HSE06 on r²SCAN geometries run on amorphous In-Ga-Zn-O (In:Ga:Zn = 4:1:1), O atom (bonded to 1 In, 1 Ga and 2 Zn; 2.85 Å from the defect) at an O vacancy (charge 0; the missing O was bonded to 3 In and 1 Zn; nearest metals In at 1.9 Å, In at 2.2 Å, Zn at 2.5 Å, In at 2.6 Å and Ga at 3.2 Å) (remark: such values missed their lab check; a learned potential made the glass) finished: C_Q(¹⁷O) = 4.07 MHz
r²SCAN+rVV10 run on otherwise H-terminated diamond (110) surface, reaction C2H4(g) → C2H4* (addition to dangling bonds; one C atom bonds to each site) at two top atoms that face each other across a trough (bare C and bare C), lateral cell area of 1.07 nm² finished: C-C distance at the transition state (a bond that the reaction forms, shorter of two) = 2.47 Å, C-C distance at the transition state (a bond that the reaction forms, longer of two) = 2.50 Å, lower bound on the imaginary mode frequency at the first-order saddle point = 317 cm⁻¹
HISS run on amorphous gallium zinc oxide (Ga:Zn = 2:1 in atomic ratio) with interstitial chlorine, at a site where it rests at charge -1 as a chloride ion, with Cl bonded to Ga at 2.21 Å, Fermi level at the conduction band minimum, against ½Cl2 (remark: a learned potential made the glass; not checked against measurements; one site in one model) finished: formation energy in charge state -1 = -2.36 eV
r²SCAN ΔSCF on r²SCAN+rVV10 geometries run on low-cristobalite SiO₂ (101) facet terminated by single silanols at 4.9/nm², Zr atom (in C6H17N3Zr; bonded to 3 N and C, and to 2 O of the surface) of the adsorbed product of the step O-Zr(NMe2)3* + O → O-Zr(NMe2)2(NMeCH2)* + OH (earlier: Zr(NMe2)4 binds at O-H and loses NMe2 as HNMe2), adsorbed at an areal density of 0.61/nm² (remark: its lab check passed, but had no case like this; its calibration, in a metal, may not carry over; the product may have lower forms; less sure for a transition metal in a compound) finished: Zr 3d5/2 core ionization energy (relative to the vacuum level of the surface with no adsorbate, calibrated using one experimental peak) = 185.99 eV
DD-PBE0 on HSE06 geometries run on 4H-SiC, Sc incorporated on the Si sublattice neighboring Sc incorporated on the Si sublattice (ScSi–ScSi), 4H polytype, charge -1, spin 1/2, on the quasi-cubic site of Si and the quasi-cubic site of Si, about C1 symmetry, nucleus: Si with 4 C at 1.81 to 1.89 Å, 1.81 Å from the atom with the most spin, mean of 2 alike (remark: the isotropic part lacks core polarization) finished: ²⁹Si isotropic hyperfine coupling constant = 25.2 MHz, ²⁹Si dipolar hyperfine coupling T (A∥ = a_iso + 2T) = 0.37 MHz
RPBE ΔSCF on r²SCAN+rVV10 geometries run on clean Pt(111) surface, surface Pt atom (bonded to 9 Pt, and to Ti of the adsorbate; level with the adsorbate-free surface's top heavy atom; one of 2 alike) beside the adsorbed product of the step TiCl3* → TiCl2* + Cl* (earlier: TiCl4 dissociates at its bond to Cl), adsorbed at an areal density of 0.94/nm² (remark: its lab check passed, but had no case like this; the program warned about the relaxation's electronic state; the product may have lower forms) finished: Pt 4f7/2 binding energy (referenced to the Fermi level, calibrated to one measured line) = 70.72 eV, ΔBE(Pt 4f7/2) vs. the substrate peak = -0.34 eV
harmonic transition-state theory on rev-vdW-DF2 run on reaction IrCp(CO)2* → Ir(cyclo[CCHCHCHCH])(CO)2* + H* on Ir(211) precovered with 7.7 NH per nm², lateral cell area: 1.82 nm² (remark: this method missed its lab check on clean surfaces' barriers; may be too fast, as any rise to the separated fragments isn't counted) finished: log₁₀ of the forward rate constant k_f (s⁻¹) at 200 °C = 6.9, log₁₀ of the forward rate constant k_f (s⁻¹) at 300 °C = 7.9, log₁₀ of the forward rate constant k_f (s⁻¹) at 400 °C = 8.7, log10(reaction probability per collision from the gas) at 300 °C, site blocking by the layer ignored = 0.0
BEEF-vdW on rev-vdW-DF2 geometries run on wurtzite ZnO, clean (101̄0) surface, ordered monolayer of the phosphonic acid C11H23O3P (R-PO(OH)2 → RPO3H* + H*, R = undec-10-enyl, H* on a surface anion), grafting density 2.98 molecules/nm², 1 per simulation cell (remark: not checked against measurements) finished: monolayer formation energy per molecule from the uncoated substrate and the vapor (negative values favorable) = -3.59 eV
r²SCAN on r²SCAN+rVV10 geometries run on clean Ta(110) surface, Al atom (in C2H5Al; bonded to 2 C, and to 2 Ta of the surface) of reacted AlMe3 (split into C2H5Al (on Ta), H (on Ta) and CH3 (on Ta)), adsorbed at an areal density of 0.81/nm² (remark: other products may be lower) finished: ground-state Bader charge of Al = 1.23 e, Bader charge of Al with the core hole (hole charge included) = 0.50 e, increase in the adsorbate's Bader electron population with the core hole (an overestimate of the charge transfer) = 1.42
LAK on r²SCAN geometries run on amorphous In-Ga-Zn-O (In:Ga:Zn = 3:1:1), O atom (bonded to 2 In and 1 Ga; 2.80 Å from the defect) at an O vacancy with one H 2.9 Å away (charge -1; as H on metal; the missing O was bonded to 2 In, 1 Ga and 1 Zn; the metals nearest to the vacant site are Ga at 1.4 Å, In at 2.0 Å, In at 2.2 Å, Zn at 2.4 Å and Ga at 3.2 Å) (remark: such values missed their lab check; a learned potential made the glass; the structure isn't a minimum in HSE06; it may ionize in a larger cell; metals trap two of the electrons, and in HSE06 such forms are almost never as stable as charge +1) finished: C_Q(¹⁷O) = 4.82 MHz
r²SCAN run on non-crystalline In-Zn oxide of metal composition In:Zn = 2:1, O atom (bonded to 3 In; 2.63 Å from the defect) at an O vacancy (charge 0; the missing O was bonded to 4 In; nearest metals In at 1.7 Å, In at 2.4 Å, In at 2.5 Å, In at 2.8 Å and Zn at 3.7 Å) (remark: such values missed their lab check; a learned potential made the glass; includes a lasting rearrangement of the glass) finished: C_Q(¹⁷O) = 4.92 MHz, asymmetry parameter η of the electric field gradient tensor = 0.06
rev-vdW-DF2 run on reaction Al(N(CH3)2)2(acac)* → Al(N(CH3)2)2* + acac* on Al/Cu-terminated η2-CuAl(001) (axes b < c < a), acac: acetylacetonate (remark: this method missed its lab check; no saddle, and the path may rise further) finished: maximum energy along the proposed reaction path, relative to the adsorbed reactant = 1.34 eV, peak energy of the proposed reaction pathway with respect to the gaseous reactant = -1.83 eV